First-principles data

LAK ΔSCF on r2SCAN geometries run on amorphous InGaZnO4 (cooled at 3 K/ps), In atom (neighbours O at 2.05, 2.07, 2.13, 2.30, 2.39 and 2.51 Å; nearest metal Zn at 2.94 Å; 2.57 Å from the defect) at an O vacancy (charge +2; the missing O was bonded to 3 In; nearest metals In at 2.3 Å, In at 2.6 Å, In at 2.7 Å, Ga at 2.8 Å and Ga at 3.1 Å) (remark: not checked against measurements; a learned potential made the glass; without the cell's charged background, about 0.2 eV higher per unit of positive charge) finished: core-level In 3d binding-energy shift (relative to its element's mean in the defect-free film) = 0.65 eV